Computed values

Crystal, System, Method, Result
bimolecular gas-phase exchange SiCl2(CH2CH3)2 + Zn(C2H5)2 → SiCl(CH2CH3)3 + Zn(C2H5)Cl, -, ωB97X-D3(BJ), Si-Cl distance (reacting bond in the first reactant) 2.06 Å; Si-Cl Mayer bond order (reacting bond in the first reactant) 1.15; Hirshfeld charge on the Si in the first reactant 0.37 e; Zn-C distance (reacting bond in the second reactant) 1.96 Å; Zn-C Mayer bond order (reacting bond in the second reactant) 0.97; Hirshfeld charge on the Zn in the second reactant 0.48 e
product complex for the gas-phase ligand-exchange reaction IrCl3 + SiH2Cl2 → IrHCl2 + SiHCl3, triplet spin state, ωB97X-D3(BJ), Si-Cl distance (bond that the reaction forms) 2.04 Å; Si-Cl Mayer bond order (bond that the reaction forms) 1.14
intermediate in the gas-phase ligand-exchange reaction IrCl(CO)3 + SiH2Cl2 → IrH(CO)3 + SiHCl3, "singlet state, reacting bonds present: old Ir–Cl and new Ir–H only", ωB97X-D3(BJ), Si-Cl distance (bond that the reaction forms) 3.06 Å; Si-Cl Mayer bond order (bond that the reaction forms) 0.12
gas-phase ligand-exchange TS for ReCl5 + SiH2I2 → ReCl4I + SiH2ClI, reaction in the triplet state, ωB97X-V, Si-Cl distance (forming bond) 2.33 Å; Si-Cl Mayer bond order (forming bond) 0.68
TS of the oxidative addition CoCl2(g) + SiH2Cl2(g) → Co(SiH2Cl)Cl3(g), sextet path, ωB97X-D3(BJ), Si-Cl distance (breaking bond) 2.09 Å; Si-Cl Mayer bond order (breaking bond) 0.97; Co-Si distance (forming bond) 3.20 Å; Co-Si Mayer bond order (forming bond) 0.23; Co-Cl distance (forming bond) 2.58 Å; Co-Cl Mayer bond order (forming bond) 0.33
the transition state of the gas-phase ligand exchange MoH3Cl2 + SiH4 → MoH4Cl + SiH3Cl, doublet path, ωB97X-D3(BJ), Si-Cl distance (forming bond) 2.21 Å; Si-Cl Mayer bond order (forming bond) 0.75
prereaction complex for the ligand exchange RhCl3(g) + SiH3N(CH3)2(g) → Rh(N(CH3)2)Cl2(g) + SiH3Cl(g), spin-zero state, ωB97X-D3(BJ), Si-Cl distance (bond that the reaction forms) 3.36 Å; Si-Cl Mayer bond order (bond that the reaction forms) 0.03
gas-phase reaction MoOCl4 + Si(OH)3(Si(OH)3) → MoO(Si(OH)3)Cl3 + SiCl(OH)3, "second reactant: a molecular model of an oxygen vacancy, which is an Si-Si bond; surface modeled: silica", ωB97X-D3(BJ), Si-Cl distance (new bond in the second product) 2.06 Å; Si-Cl Mayer bond order (new bond in the second product) 1.13; Hirshfeld charge on the Si in the second product 0.52 e